Crystal, Space group, Functional, Formation energy [eV/atom]
ordered Ba₀.₅Ca₀.₅In₀.₂₅Ga₀.₇₅Al, No. 107, PET-OMat-S (machine-learned potential), -0.37
ordered CrTe₁.₂₅Se₀.₇₅, No. 146, PBEsol, -0.20
Y₂ZnCo₃, No. 166, PBEsol, -0.20
Y₂In₂AlN₅, No. 166, MACE-MPA-0 (machine-learned potential), -0.73